Computed values

## Rb2NaAs (space group P6_3/mmc, hexagonal)
MACE-MPA-0 (machine-learned potential) results
formation energy: -0.33 eV per atom